Calculated properties

When a Ge–C defect pair (GeSi–CO) in α-quartz SiO₂ (charge 0, C1 symmetry, atom: the defect's C, with 1 Si and 1 Ge as neighbours) is calculated with r2SCAN meta-GGA, the Si–C–Ge bond angle is 139 °.